DFT results

Pd at the Σ5 (001) twist grain boundary in fcc Cu, one segregated atom for every 0.64 nm² of boundary by RPBE (remark: only its sign in r2SCAN was checked against measurements) -> solute-induced change in the work of separation per solute atom in the Rice-Wang model, lowest-energy site on either fracture surface (negative = embrittling) 0.16 eV
Ni at the Rh(111)/α-quartz SiO2(0001) coincidence interface with O-terminated SiO2, 1 solute per 0.81 nm², 13:4 surface unit cell match, twist angle 13.9°, SiO2 strain -1.5% and -1.5% by r2SCAN (remark: this method missed its lab check; an idealized interface, with no sites tried inside the SiO2; the host has moments that may be an artifact; the fracture surfaces are metastable; the bare oxygen-rich face may have a lower form) -> Δ(2γ_int) per solute atom in the Rice-Wang model, solute on the Rh fracture surface (negative = embrittling) 0.45 eV, ΔW_sep per unit area, solute staying with the Rh slab on separation 0.09 J/m2
C-doped Σ13 (510)[001] symmetric tilt grain boundary in bcc W, one segregated atom for every 0.77 nm² of boundary by PBEsol (remark: only its sign in r2SCAN was checked against measurements; the fracture surfaces are metastable) -> solute-induced change in the work of separation per solute atom in the Rice-Wang model, lowest-energy site on either fracture surface (negative = embrittling) -0.47 eV
Hf at the Σ11 (332)[1-10] symmetric tilt grain boundary in bcc Mo, one solute atom per 0.93 nm² by r2SCAN (remark: only its sign was checked against measurements) -> solute-induced change in the work of separation per solute atom in the Rice-Wang model, lowest-energy site on either fracture surface (negative = embrittling) -0.09 eV, Δ(2γ_int), solute at its most stable site on either fracture surface -0.02 J/m2
W_Al substitutional defect at the coincidence-site interface of RuAl(110) and cubic (3C) SiC(111) with Si termination, 1 solute per 1.64 nm², 13:20 surface unit cell match, twist angle 16.1°, SiC strain 0.8% and -1.3% by PBEsol (remark: the same calculation in r2SCAN missed its lab check; an idealized interface, with no sites tried inside the SiC) -> Rice-Wang strengthening energy per solute atom (positive = strengthening, negative = embrittling), solute remaining on the RuAl surface -0.19 eV
Ru substituting for Sc at the coincidence interface of Al3Sc(111) with Ru(0001), one impurity atom per 0.87 nm², near-coincidence match of 3:13 surface cells, in-plane rotation 16.1°, misfit accommodated by straining the ruthenium 2.7% and 2.7% by RPBE (remark: the same calculation in r2SCAN missed its lab check; an idealized interface, with no sites tried inside the Ru; the conductor would break within itself first) -> Rice-Wang strengthening energy per solute atom (positive = strengthening, negative = embrittling), solute remaining on the Al3Sc surface 0.18 eV
interstitial N at the coincidence interface of Al-terminated θ-CuAl2(001) with Ta-terminated WC-type TaN(0001), one solute atom per 1.08 nm², matched at 3:15 surface cells, rotated by 15°, TaN strained by 0.1% and -3.7% by RPBE (remark: the same calculation in r2SCAN missed its lab check; an idealized interface, with no sites tried inside the TaN; the conductor would break within itself first; the fracture surfaces are metastable) -> Rice-Wang strengthening energy per solute atom (positive = strengthening, negative = embrittling), solute remaining on the CuAl2 surface -0.02 eV
Ta substituting for Sc at the Σ5 (310)[001] symmetric tilt grain boundary in L1_2-Al3Sc, one segregated atom for every 1.06 nm² of boundary by RPBE (remark: not checked against measurements) -> solute-induced change in the work of separation per solute atom in the Rice-Wang model, lowest-energy site on either fracture surface (negative = embrittling) 0.14 eV
iron at the coincidence-lattice interface of ruthenium (0001) with the titanium-terminated (111) face of TiN, 1 solute per 1.01 nm², 16:13 surface unit cell match, twist angle 13.9°, TiN strain 0.3% and 0.3% by RPBE (remark: the same calculation in r2SCAN missed its lab check; an idealized interface, with no sites tried inside the TiN; the conductor would break within itself first) -> Δ(2γ_int) per solute atom in the Rice-Wang model, solute on the Ru fracture surface (negative = embrittling) -0.12 eV
Ni at the Mo(110)/TaN(0001) coincidence interface with N-terminated WC-type TaN, 1 solute per 1.05 nm², 15:14 surface unit cell match, twist angle 0.4°, TaN strain 1.4% and -0.7% by r2SCAN (remark: this method missed its lab check; an idealized interface, with no sites tried inside the TaN; the fracture surfaces are metastable) -> Rice-Wang strengthening energy per solute atom (positive = strengthening, negative = embrittling), solute remaining on the TaN surface -0.26 eV, ΔW_sep/A, solute on the TaN fracture surface -0.04 J/m2
zirconium at the coincidence interface joining Ru(0001) to β-Si3N4(0001), 1 solute per 1.58 nm², 25:3 surface unit cell match, twist angle 30°, Si3N4 strain 2.6% and 2.6% by PBEsol (remark: the same calculation in r2SCAN missed its lab check; an idealized interface, with no sites tried inside the Si3N4; the fracture surfaces are metastable; includes a transfer of charge that parted faces wouldn't have) -> Rice-Wang strengthening energy per solute atom (positive = strengthening, negative = embrittling), solute remaining on the Si3N4 surface 0.14 eV
interstitial N at the coincidence interface of C54 TiSi2(001) with N-terminated TiN(111), one solute atom per 1.38 nm², matched at 7:19 surface cells, rotated by 4.2°, TiN strained by -3.1% and -3.6%, with a the shortest axis and c the longest by RPBE (remark: the same calculation in r2SCAN missed its lab check; an idealized interface, with no sites tried inside the TiN; may depend strongly on the coverage; the host has moments that may be an artifact; the conductor would break within itself first; the fracture surfaces are metastable) -> Rice-Wang strengthening energy per solute atom (positive = strengthening, negative = embrittling), solute remaining on the TiSi2 surface -1.05 eV
Mn on the Mo site at the coincidence interface between tetragonal MoSi2(110) and Ta-terminated TaN(0001) in the WC structure, 1 solute per 0.71 nm², 4:9 surface unit cell match, twist angle 0.1°, TaN strain 2.8% and 2.5% by RPBE (remark: the same calculation in r2SCAN missed its lab check; an idealized interface, with no sites tried inside the TaN; the conductor would break within itself first) -> Rice-Wang strengthening energy per solute atom (positive = strengthening, negative = embrittling), solute remaining on the TaN surface 1.47 eV
interfacial Sc in the Cu(111)/Al2O3(0001) coincidence interface (alpha polymorph of Al2O3, Al-terminated), 1 solute per 0.72 nm², 13:4 surface unit cell match, twist angle 13.9°, Al2O3 strain -4.2% and -4.2% by r2SCAN (remark: this method missed its lab check; an idealized interface, with no sites tried inside the Al2O3; the cell's two interfaces act on each other across the thin layer; the fracture surfaces are metastable) -> Δ(2γ_int) per solute atom in the Rice-Wang model, solute on the Cu fracture surface (negative = embrittling) 1.88 eV, ΔW_sep per unit area, solute staying with the Cu slab on separation 0.42 J/m2
Ge at the coincidence interface of Mo(110) with N-terminated TiN(111), one solute atom per 0.98 nm², matched at 14:13 surface cells, rotated by 0.8°, TiN strained by 0.2% and -2.7% by r2SCAN (remark: this method missed its lab check; an idealized interface, with no sites tried inside the TiN; the fracture surfaces are metastable) -> Rice-Wang strengthening energy per solute atom (positive = strengthening, negative = embrittling), solute remaining on the TiN surface -1.52 eV, ΔW_sep/A, solute on the TiN fracture surface -0.25 J/m2
N at the coincidence interface of Cu(111) with N-terminated wurtzite AlN(000-1), one solute atom per 0.72 nm², matched at 13:9 surface cells, rotated by 13.9°, AlN strained by -2.2% and -2.2% by PBEsol (remark: the same calculation in r2SCAN missed its lab check; an idealized interface, with no sites tried inside the AlN; the cell's two interfaces act on each other across the thin layer; the fracture surfaces are metastable; the conductor would break within itself first; includes a transfer of charge that parted faces wouldn't have) -> Rice-Wang strengthening energy per solute atom (positive = strengthening, negative = embrittling), solute remaining on the AlN surface -2.17 eV
S substitution for Si at the Si-terminated NiSi2(111) ∥ O-terminated α-quartz SiO2(0001) CSL interface, 1 solute per 0.88 nm², 7:4 surface unit cell match, twist angle 19.1°, SiO2 strain 2.4% and 2.4% by r2SCAN (remark: this method missed its lab check; an idealized interface, with no sites tried inside the SiO2; the partner has distorted; the conductor would break within itself first; the bare oxygen-rich face may have a lower form) -> Rice-Wang strengthening energy per solute atom (positive = strengthening, negative = embrittling), solute remaining on the NiSi2 surface -1.35 eV, ΔW_sep/A, solute on the NiSi2 fracture surface -0.25 J/m2
Ni→Al substitution (Ni in place of Al) at the Σ3 (111)[1-10] symmetric tilt GB in CsCl-structure IrAl, one segregated atom for every 0.62 nm² of boundary by PBEsol (remark: not checked against measurements; the fracture surfaces are metastable) -> solute-induced change in the work of separation per solute atom in the Rice-Wang model, lowest-energy site on either fracture surface (negative = embrittling) -0.12 eV
Sb at the (10-12)[1-210] symmetric tilt grain boundary in hcp Ru, one solute atom per 0.69 nm² by RPBE (remark: only its sign in r2SCAN was checked against measurements) -> solute-induced change in the work of separation per solute atom in the Rice-Wang model, lowest-energy site on either fracture surface (negative = embrittling) -2.91 eV
Ag substituting for Al at the Σ5 (310)[001] symmetric tilt grain boundary in RhAl with the CsCl structure, one segregated atom for every 0.84 nm² of boundary by r2SCAN (remark: not checked against measurements) -> solute-induced change in the work of separation per solute atom in the Rice-Wang model, lowest-energy site on either fracture surface (negative = embrittling) -0.30 eV, Δ(2γ_int), solute at its most stable site on either fracture surface -0.06 J/m2, surface segregation energy from a substitutional site in bulk RhAl, solute at its most stable site on either fracture surface (negative if bound) -0.91 eV
interstitial H at the (11-22) twin boundary in WC-type TaN, one solute atom per 0.84 nm² by RPBE (remark: not checked against measurements) -> solute-induced change in the work of separation per solute atom in the Rice-Wang model, lowest-energy site on either fracture surface (negative = embrittling) -0.63 eV
Cu in place of Sc at the Al3Sc(111) / TaN(0001) (WC-type, N-terminated) coincidence interface, 1 solute per 0.87 nm², 1:4 surface unit cell match, twist angle 0°, TaN strain -1.6% and -1.6% by PBEsol (remark: the same calculation in r2SCAN missed its lab check; an idealized interface, with no sites tried inside the TaN; the conductor would break within itself first; the fracture surfaces are metastable) -> Rice-Wang strengthening energy per solute atom (positive = strengthening, negative = embrittling), solute remaining on the Al3Sc surface -0.20 eV